Calculated properties

According to HSE06, a nitrogen-on-oxygen substitution adjacent to a hydrogen interstitial defect in monoclinic Ga2O3 (3-coordinate O site, mean O–Ga bond length 1.87 Å, spin-only moments 0 μB (charge +2) and 1 μB (charge +1), charge +1 in a higher-lying local minimum) (remark: a lower electronic state was found; one charge is never the lowest (negative U); the pair isn't bound at some charges; the host also self-traps holes; from an extrapolated curve; such barriers missed their lab check, and real ones can be far lower) has a Marcus capture barrier (hole capture at charge +1) of 0.25 eV.
According to HSE06, Te on O's site in bixbyite In2O3 (Ia-3) (net spin 1 μB at charge +1 and 0 μB at charge 0) (remark: one charge is never the lowest (negative U); the host also self-traps holes; such barriers missed their lab check, and real ones can be far lower) has a Marcus capture barrier (hole capture at charge 0) of 0.31 eV.
According to HSE06, a palladium-on-zirconium substitution in monoclinic ZrO2 (total spin moment of 0 μB in the 0 charge state and 1 μB in the -1 charge state) (remark: such barriers missed their lab check, and real ones can be far lower) has a Marcus capture barrier (electron capture at charge 0) of 0.67 eV.
At the HSE06 level, an arsenic-on-silicon substitution adjacent to a chlorine-on-carbon substitution in 4H-SiC (P63mc, no. 186) (on a hexagonal Si lattice site and a quasi-cubic C lattice site, total spin moment 1 μB in the +3 charge state and 0 μB in the +2 charge state) (remark: the pair isn't bound at some charges; other motions may carry the capture; such barriers missed their lab check, and real ones can be far lower) shows a Marcus capture barrier (electron capture at charge +3) of 1.47 eV.
According to DD-r2SCAN, bismuth at a substitutional site adjacent to a carbon interstitial defect in Si (M_tot = 0 μ_B at q = +1, M_tot = 1 μ_B at q = 0, metastable state at q = 0) (remark: such barriers missed their lab check, and real ones can be far lower) has a Marcus capture barrier (hole capture at charge 0) of 0.41 eV.